Computed values

formula & space group & case & method & minimum waveguide pitch (two guides, λ = 1550 nm) [nm] \\
\hline
Hg3Re8Se16 & P-1 & - & MPB, on r2SCAN+rVV10 with the gap of HSE06 & 868 \\
AgHg2GaS4 & I-42m & - & MPB, on r2SCAN with the gap of HSE06 & 1423 \\
trigonal Ga₃Mo₄Se₁₀S & P321 & - & MPB, on r2SCAN+rVV10 with the gap of HSE06 & 997 \\
Zn4Sb2Te3 & P2221 & - & MPB, on r2SCAN+rVV10 with the gap of HSE06 & 1164 \\
MoAsTe2 & P-3m1 & - & MPB, on r2SCAN+rVV10 with the gap of HSE06 & 780 \\
monoclinic Zn₆Ga₂Sb₄Te₅ & P2₁ & gap: HSE06, wavelength: 1550, height: 310 & MPB, on r2SCAN+rVV10 with the gap of HSE06 & 1113 \\
trigonal Hg₃Mo₈Se₁₆ & P3̄m1 & - & MPB, on r2SCAN+rVV10 with the gap of HSE06 & 835 \\
monoclinic Hg₃Se₂S & C2 & - & MPB, on r2SCAN+rVV10 with the gap of HSE06 & 1168 \\
orthorhombic ordered ZnAs₀.₅P₀.₅ & P2₁2₁2₁ & - & MPB, on r2SCAN+rVV10 with the gap of HSE06 & 865 \\
Ag3CuZn4Ge2Si2Te12 & P1 & - & MPB, on r2SCAN with the gap of HSE06 & 1194 \\
cubic LiTiIrSn & F4̄3m & - & MPB, on r2SCAN+rVV10 with the gap of HSE06 & 794 \\
W4B4Se11S & P-3m1 & - & MPB, on r2SCAN+rVV10 with the gap of HSE06 & 1020 \\